First-principles data

formula  symmetry  theory  result
MgCdGe₂P₃As  P1  MACE-MPA-0 (machine-learned potential)  lowest zone-center optical phonon frequency (negative if imaginary) 66.11 cm⁻¹
CsTmO2  R-3m  DFT-PBEsol  enthalpy of formation -2.48 eV/atom